First-principles data

When scission of Si3H8* into SiH3SiH2* and SiH3* on Si-terminated TiSi2 (111) in the C54 structure, precovered with 4.4 CH3CH(CH3)O per nm² (supercell area of 1.36 nm²) is calculated with rev-vdW-DF2 (remark: this method missed its lab check on clean surfaces' barriers; the layer has a lower arrangement that the search missed; the saddle has no imaginary mode on a rigid slab; the surface itself rearranges; counts from the reactant's rearranged layer; the top may be too high, as its layer is in a higher form than the reactant's; the search may have missed a lower arrangement of the layer), the apparent activation barrier, referenced to the gas-phase reactant is 2.11 eV. When Al(CH3)3 on Al/Sc-terminated Al3Sc(111) in the presence of preadsorbed iodine (5.2 × 10¹⁴ atoms/cm²) (supercell area of 1.16 nm²) is calculated with rev-vdW-DF2 (remark: this method missed its lab check on clean surfaces; it binds differently on the clean surface), the change in adsorbate binding energy from the clean surface (positive = weakened, negative = strengthened) is 0.50 eV. We ran optB88-vdW//rev-vdW-DF2 on bond cleavage in CH3CH(CH3)OH* to yield CH3CH(CH2)OH* and H* on Ir(111) with an acetylacetonate adlayer of 3.1 ligands nm⁻² (1.61 nm² cell, acac: acetylacetonate) (remark: the same calculation in rev-vdW-DF2 missed its lab check on clean surfaces' barriers; the layer has a lower arrangement that the search missed; the layer rearranges into a higher form than its reference, and a lower one may exist; the search may have missed a lower arrangement of the layer) and found that its transition-state energy relative to the adsorbed reactant is 1.47 eV and its apparent activation barrier, referenced to the gas-phase reactant is 0.92 eV. We ran r2SCAN+rVV10 on ZrO2 + 12.5 at.% Sc (cation basis), orthorhombic Pbca, antipolar, with 3.12% of O sites empty to balance the dopant charge (coherent with the (111) plane of the polar phase at +2% biaxial strain, in its own most stable orientation, one SQS supercell (Zr28Sc4O62)) and found that its mean Bader charge on Sc atoms is 2.12 e, its mean Bader charge on Zr atoms is 2.68 e and its mean Bader charge on O atoms is -1.35 e. When the band of the O-H stretch of weakly hydrogen-bonded OH bonded to Si (the lower in wavenumber of 2 such; 3 modes per cell) at the reacting site before the step O-SiMe3* + AlCl3 → O-AlCl2* + SiMe3Cl (earlier: SiMe3(NMe2) binds at O-H and loses NMe2 as HNMe2) on α-cristobalite SiO2(101) surface with 4.9 single silanol groups per nm² (1.6 nm² surface cell) is calculated with GGA-PBEsol, the average length of the stretching bonds is 0.984 Å. When ZrO2 with the antipolar Pbca structure (εxx = εyy = +1% referred to the polar phase's (011) plane, this phase's own lowest-energy orientation) is calculated with GGA-PBEsol (remark: not checked against measurements), the minimum pseudocubic lattice parameter is 5.023 Å, the length of the middle pseudocubic axis is 5.081 Å and the largest pseudocubic lattice parameter is 5.309 Å. When a pair made of F on the O site and the Ga vacancy in β-Ga2O3 (CN(Ga site) = 4 O at 1.84 Å on average, CN(O site) = 3 Ga at 1.91 Å on average, total moment 1 μ_B in the -1 charge state and 0 μ_B in the -2 charge state, using the metastable structure of the -1 charge state) is calculated with DD-r2SCAN (remark: such values missed their lab check), the free-to-bound emission linewidth at 0 K (electron capture in charge state -1) is 0.61 eV. When two MoSSe layers sliding from AbA BcB to AbA CaC stacking, the top one S-Mo-Se and the bottom one Se-Mo-S from below (out-of-plane pressure of 2 GPa, stacking labeled bottom to top, anions in uppercase) is calculated with LDA (remark: not checked against measurements), the energy per unit length of a shear soliton (FK model) is 1.416 eV/nm, the energy per unit length of a tensile strain soliton (FK model) is 2.263 eV/nm and the tensile DW width (FK model) is 4.20 nm. We ran HSE on interstitial H near the interface of SiO2 on relaxed Si0.25Ge0.75(001) (8.6 Å deep in Si0.25Ge0.75 (interface 1), coordination 1 Ge + 1 Si in charge state +1, 1 Si in charge state -1) (remark: one site in one model; this method missed its lab check; includes rebonding) and found that its offset ΔQ of the potential energy minima in the configuration coordinate diagram, +1/-1 is 7.9 amu^½ Å. When the recoil ejection of Ru from the surface of bare Ru(10-10) surface (θ = 0° kick along the outward normal to Ru, 8.884 eV, anchored by 10 Ru-Ru bonds, 0.68 Å below the highest atom, 0.92 nm² cell, 0 K, single trajectory) is calculated with r2SCAN molecular dynamics, the instantaneous restoring force experienced by Ru at time 109.38 fs is 2.01 eV/Å, the instantaneous restoring force experienced by Ru at time 139.52 fs is 1.28 eV/Å, the instantaneous restoring force experienced by Ru at time 175.38 fs is 0.74 eV/Å and the instantaneous restoring force experienced by Ru at time 223.38 fs is 0.29 eV/Å. We ran rev-vdW-DF2 on an ordered monolayer of the thiol C12H10S (R-SH → RS* + ½ H2, R = biphenyl-4-yl) on bare Ta(110) (3.72 molecules per nm², 2 per cell) (remark: this kind of calculation missed its lab check; a packing with broken molecules is lower, so the layer may not last) and found that its monolayer height, measured from the uncoated surface's highest atom to the molecules' highest atom with H omitted is 9.5 Å. We ran r²SCAN on an O atom (bonded to 3 Ga; 3.21 Å from the defect) at interstitial H (charge +1; as a hydroxyl; nearest metals Zn at 2.4 Å, Ga at 2.6 Å, In at 2.7 Å, Ga at 2.9 Å and Ga at 3.3 Å) in amorphous indium gallium zinc oxide with an atomic ratio of In:Ga:Zn = 1:4:1 (remark: such values missed their lab check; a learned potential made the glass) and found that its nuclear quadrupole coupling constant C_Q of ¹⁷O is 5.57 MHz and its η (EFG) is 0.53.